Calculated properties

## gallium(II) sulfide [R3m]
TASK results
computed excess of the least direct gap over the band gap in TASK: 0.43 eV

## Mg7NaK6H8F13 [Pmm2]
TASK results
computed excess of the least direct gap over the band gap in TASK: 0.65 eV

## BeSiN2 [P-4m2]
TASK results
computed excess of the least direct gap over the band gap in TASK: 0.15 eV

## zinc blende aluminum phosphide
TASK results
computed excess of the least direct gap over the band gap in TASK: 2.30 eV

## GaSi2P [R3m]
TASK results
computed excess of the least direct gap over the band gap in TASK: 0.58 eV

## palladium phosphide sulfide [Pbcn]
TASK results
computed excess of the least direct gap over the band gap in TASK: 0.18 eV

## KNa2AlF6 [R3]
TASK results
computed excess of the least direct gap over the band gap in TASK: 0.02 eV

## Cd2HfO4 [Pnma]
TASK results
computed excess of the least direct gap over the band gap in TASK: 0.00 eV

## aluminum titanate [P-1]
TASK results
computed excess of the least direct gap over the band gap in TASK: 0.16 eV

## AgZn2InS4 [I-42m]
TASK results
computed excess of the least direct gap over the band gap in TASK: 0.00 eV

## TiAlSbO6 [P4_2nm]
TASK results
computed excess of the least direct gap over the band gap in TASK: 0.00 eV

## silver hexathiohypodiphosphate [P2_1/c]
TASK results
computed excess of the least direct gap over the band gap in TASK: 0.00 eV

## B6Sb [R-3m]
TASK results
computed excess of the least direct gap over the band gap in TASK: 0.43 eV

## ZnCdSiS4 [I-4]
TASK results
computed excess of the least direct gap over the band gap in TASK: 0.09 eV

## ZnSn7O8 [R3]
TASK results
computed excess of the least direct gap over the band gap in TASK: 0.00 eV

## CdZn3S4 [P-43m]
TASK results
computed excess of the least direct gap over the band gap in TASK: 0.00 eV